{"compound": "amorphous ternary oxide containing indium and gallium in a mole ratio of 1 to 5", "system": "Ga atom (bonded to 4 O; 3.21 Å from the defect) at interstitial H (charge -1; as a hydroxyl; nearest metals Ga at 2.5 Å, Ga at 2.6 Å, Ga at 2.8 Å, Ga at 3.0 Å and Ga at 3.2 Å)", "method": "HSE06 on r²SCAN geometries", "remark": "such values missed their lab check; a learned potential made the glass; metals trap two of the electrons, and in HSE06 such forms are almost never as stable as charge +1; includes a lasting rearrangement of the glass", "NQCC C_Q for Ga-71 [MHz]": -18.7}
{"compound": "amorphous multicomponent oxide with In, Ga and Zn cations in a mole ratio of 2:3:1", "system": "Ga atom (bonded to 4 O; to 5 O without the defect; 3.66 Å from the defect) at interstitial H (charge +1; as a hydroxyl; nearest metals Ga at 2.3 Å, In at 2.6 Å, In at 2.7 Å, In at 2.9 Å and In at 2.9 Å)", "method": "r²SCAN", "remark": "such values missed their lab check; a learned potential made the glass", "NQCC C_Q for Ga-71 [MHz]": 19.7, "asymmetry parameter of the nuclear quadrupole interaction": 0.78}